orthorhombic (Pca2_1) Hf<sub>0.5</sub>Zr<sub>0.5</sub>O<sub>2</sub>(001) ferroelectric capacitor with Mo(110) electrodes at zero bias, monodomain layer 8 cation planes thick, ordered cation sublattice, abrupt junctions, bcc Mo strained to be commensurate with the layer, P measured from cubic fluorite, H-rich upper interface (1/2 extra per outermost cation), polarized toward it by TASK on r²SCAN+rVV10 geometries (remark: not checked against measurements) → out-of-plane electric field in the film (negative if it opposes the polarization) 1.8 MV/cm